DFT results

## amorphous In-Ga-Zn oxide (In:Ga:Zn = 1:3:2), Zn atom (bonded to 4 O; to 5 O without the defect; 3.80 Å from the defect) at an O vacancy (charge 0; the missing O was bonded to 1 Ga and 3 Zn; nearest metals Zn at 1.2 Å, Ga at 1.4 Å, Zn at 3.0 Å, Zn at 3.2 Å and Ga at 3.2 Å)
LAK on r2SCAN geometries results
remark: such values missed their lab check; a learned potential made the glass; includes a lasting rearrangement of the glass
QCC C_Q for Zn-67: 29.2 MHz

## Ru(acac)3* + O* → Ru(acac)2* + CH3C(O)2CHC(CH3)O* on Ru(10-11), acac: acetylacetonate
RPBE//rev-vdW-DF2 results
remark: close to its periodic image, so may depend on the cell's size; the saddle is only one stage's, and another may be higher; the barrier may be far too high, as the path may not begin at the reactant's lowest pose; DFT didn't follow the whole path
transition-state energy relative to the separately adsorbed reactants: 1.62 eV

## the reaction CH* → C* + H* on Al/Cu-terminated θ-CuAl2(101)
harmonic transition-state theory on rev-vdW-DF2 results
remark: this method missed its lab check on barriers
lg(k_fwd/s⁻¹) at 200 °C: 0.6
lg(k_fwd/s⁻¹) at 300 °C: 2.8
lg(k_fwd/s⁻¹) at 400 °C: 4.4

## amorphous InGaZnO4 slab bearing 6.9 OH per square nanometer of surface, band of the O-H stretch of OH bonded to Ga (one mode per cell) at the reacting site before the step O-H* + O-SiMe2(NMe2)* → (O)2SiMe2* + HNMe2 (earlier: SiMe2(NMe2)2 binds at O-H and loses NMe2 as HNMe2), slab model with a cell area of 1.2 nm²
r2SCAN+rVV10 results
remark: one small patch, and a learned potential made the glass
average length of the stretching bonds: 0.963 angstrom
k∥ (Cartesian, interatomic, along the bond): 49.5 eV/Å²

## reaction TiCpCl3* → TiCpCl2* + Cl* on Si/Ti-terminated Ti5Si3(0001)
harmonic transition-state theory on RPBE//rev-vdW-DF2 results
remark: the program warned about an electronic state; an adsorbate's ring lies on the surface, and has nearly left its metal; the path may rise further; it probably has a faster way to split; only an estimate, as no saddle converged
common logarithm of the rate constant of the back reaction in s⁻¹ per site, at 300 °C and unit coverages: -3.7

## reaction in which H2O2 oxidizes the Ge–Si bond of Ge(OSiH3)2(SiH3)-SiH3, a molecular model of SiGe underneath its native oxide, in water, explicit solvation by 3 extra waters, 1 molar etchant, oxidation in more than one elementary step
ωB97M-V/C-PCM//B3LYP-D4 results
remark: this method missed its lab check; the change with temperature is unreliable; ωB97M-V's barriers for Ge and SiGe are far above those from measured etch rates
per-bond log10 TST rate (rate in s⁻¹) for 1 M etchant at T = 80 °C: -2.0

## surface reaction cyclo[CH2CH2CH2CH2CH2CH2](ads) → cyclo[CH2CH2CH2CH2CH2CH](ads) + H(ads) on Pt(111)
rev-vdW-DF2 results
dTS(C-H), breaking bond: 1.60 angstrom
magnitude of the TS imaginary frequency with the slab atoms held fixed: 854 cm⁻¹
Bader charge on the adsorbate in the transition state (net): 0.25 e
ZPVE correction to the forward barrier height: -0.10 eV

## clean NiAl(110), F atom (bonded to 2 Al of the surface) of reacted ClF3 (split into Cl (on Al and Ni) and 3 × F (on Al)), adsorbate coverage of 1.08 per nm²
PBEsol ΔSCF on r2SCAN+rVV10 geometries results
remark: not checked against measurements; other products may be lower
ΔEB(F 1s) + Φ(adsorbate-free surface), relative to the average over 3 F bonded to Cl in gaseous ClF3: -3.02 eV

## interstitial O2 in a-InGaZnO with In:Ga:Zn = 5:1:6, adjacent to a void, where the 0 charge state is a spin-triplet O2 molecule with one O coordinated to no cation and the other to Zn at 2.32 Å, Fermi energy at the conduction band edge, with respect to gaseous O2
HISS results
remark: a learned potential made the glass; not checked against measurements, and a related check on crystals missed; without dispersion; one site in one model
E_form, charge state -1: -0.03 eV

## V_N–F complex near the Al2O3/Al0.25Ga0.75N(0001) interface, d = 4.0 Å into Al0.25Ga0.75N, interface 1: Ga-polar Al0.25Ga0.75N(0001)/Al2O3
DFT-r2SCAN results
remark: one site in one model; not checked against measurements
F dissociation energy to an interstitial site 5.1 Å into Al0.25Ga0.75N, EF at EV of Al0.25Ga0.75N (positive if bound): 7.45 eV
energy gained by moving F from an interstitial site 5.1 Å into Al0.25Ga0.75N to the bound site, EF at the gap centre of Al0.25Ga0.75N: 4.64 eV
binding energy of F (positive for bound) referenced to the F interstitial 5.1 Å deep in Al0.25Ga0.75N, EF at the conduction-band minimum of Al0.25Ga0.75N: 3.48 eV

## reaction Al(CH3CH(CH2)CH3)3* + Ni(tmeda)Cl2* → Al(CH3CH(CH2)CH3)3Cl* + Ni(tmeda)Cl* on Al-terminated Ni2Al3(10-11), tmeda: tetramethylethylenediamine
optB88-vdW//rev-vdW-DF2 results
remark: the same calculation in rev-vdW-DF2 missed its lab check; the barrier may be far too high, as the path may not begin at the reactant's lowest pose; only an estimate, as no saddle converged
transition-state energy relative to the separately adsorbed reactants: 0.33 eV

## TaAl3 [I4/mmm], D0₂₂ structure, uniaxial strain (not stress) normal to (001), lateral lattice constrained
DFT-r2SCAN results
separation of the tantalum–aluminum neighbours most extended by the load at 0% applied tensile strain: 2.861 angstrom
separation of the tantalum–aluminum neighbours most extended by the load at 1.2% applied tensile strain: 2.880 angstrom
separation of the tantalum–aluminum neighbours most extended by the load at 3% applied tensile strain: 2.908 angstrom
separation of the tantalum–aluminum neighbours most extended by the load at 6% applied tensile strain: 2.957 angstrom
separation of the tantalum–aluminum neighbours most extended by the load at 9% applied tensile strain: 3.005 angstrom
separation of the tantalum–aluminum neighbours most extended by the load at 12% applied tensile strain: 3.055 angstrom

## one Br atom on free-standing graphene with a four-atom hole (one C and its three neighbours)
transition-state theory on rev-vdW-DF2 on r2SCAN+rVV10 geometries results
remark: not checked against measurements; bonds of the sheet break open; rough, by a factor of ten or more; no tunnelling
log10 of the rate constant in s⁻¹ for crossing the barrier through the sheet from the landing site at 25 °C: -9.4
log10 of the rate constant in s⁻¹ for crossing the barrier through the sheet from the landing site at 400 °C: 2.3

## (101) surface of α-cristobalite SiO2 with 4.9 Q³ silanols/nm², band of the antisymmetric Si-O stretch of O bonded to two Si (one mode per cell) at the reacting site before the step O-SiMe3* + AlCl3 → O-AlCl2* + SiMe3Cl (earlier: SiMe3(NMe2) binds at O-H and loses NMe2 as HNMe2), slab model with a cell area of 1.6 nm²
DFT-PBEsol results
remark: not checked against measurements; rough, from few k-points
total in-plane IR intensity per cell (both components added): 17 km/mol

## amorphous Si3N4 with 4.3 F and 4.3 NH per nm², etch step H(g) → H (on the site's neighbour N), with the surface's Si-N parted (the first reaction of H• near the Si-N back bond of (*N)2SiF2; once the site has reacted with 1 HF), near the site: one N that starts bonded to Si at 1.72, Si at 1.74 and Si at 1.77 Å, 1.16 nm² cell
transition-state theory on rev-vdW-DF2//r2SCAN+rVV10 results
remark: r2SCAN+rVV10 missed its lab check on barriers; another bond may react more easily; its edge-sharing tetrahedra may be unusually reactive; one patch of a glass that a learned potential made; one site of one small amorphous model; semilocal DFT tends to lower or remove radicals' barriers; the surface is metastable, as it has a lower form
common logarithm of the rate in s⁻¹ per empty site for crossing the barrier from the gas at 1 Torr and 25 °C: -1.4
common logarithm of the rate in s⁻¹ per empty site for crossing the barrier from the gas at 1 Torr and 250 °C: 1.3
common logarithm of the rate in s⁻¹ per empty site for crossing the barrier from the gas at 1 Torr and 600 °C: 2.7
log10 of the elementary-step rate constant in s⁻¹ from the adsorbed state at T = 25 °C: 3.9

## monoclinic HfO2 (-111) surface after fluorination (18.3 × 10¹⁴ F atoms/cm²), surface F atom (bonded to 2 Hf; 3.1 Å below the adsorbate-free surface's top heavy atom) beside intact adsorbed TaCl5, adsorbate coverage of 0.76 per nm²
PBEsol ΔSCF on r2SCAN+rVV10 geometries results
remark: its lab check passed, but had no case like this; the surface is metastable, as it has a lower form; partly dissociated, with a bond stretched by over 18%; a bond of the surface opens
BE(F 1s) relative to E_vac of the surface prior to adsorption (single-line experimental calibration): 693.14 eV